Calculated properties

At the r²SCAN+U level, Ba₂NiO₆Se [R3̄m] shows a rigidity modulus of 51 GPa and an E of 132 GPa.
According to r2SCAN meta-GGA, Fe4NiPd3 [I4/mmm] has a rigidity modulus of 74 GPa and an E of 196 GPa.
According to r²SCAN+rVV10, Cd₃Se₂Te [Imm2] has a rigidity modulus of 14 GPa and an E of 39 GPa.
According to r²SCAN+rVV10, PbSe₃Ti [Pnma] has a rigidity modulus of 19 GPa and an E of 48 GPa.
At the r²SCAN+U level, lithium nickel fluorosulfate [P1̄] shows a rigidity modulus of 35 GPa and an E of 90 GPa.
According to r2SCAN meta-GGA, Co₂Pd₃ [R3̄m] has a rigidity modulus of 69 GPa and an E of 182 GPa.
At the r2SCAN meta-GGA level, B₄₈Mn₃Si₈Ti [P1] shows a rigidity modulus of 142 GPa and an E of 335 GPa.
At the r2SCAN meta-GGA level, Si₄W₃ [I4/mmm] shows a rigidity modulus of 192 GPa and an E of 458 GPa.
At the r2SCAN meta-GGA level, Fe₃Ti₄Zn₅ [P6̄m2] shows a rigidity modulus of 71 GPa and an E of 179 GPa.
According to r2SCAN meta-GGA, CdFe₂Te₄ [Pc] has a rigidity modulus of 11 GPa and an E of 29 GPa.
At the r²SCAN+U level, B₆Co₄O₁₃ [I4̄3m] shows a rigidity modulus of 94 GPa and an E of 243 GPa.
According to r2SCAN meta-GGA, SnTiV [P6₃/mcm] has a rigidity modulus of 56 GPa and an E of 140 GPa.